Computed values

r²SCAN run on Ni24Pt7AuGe30SiB (space group P1) finished: formation energy = -0.3 eV/atom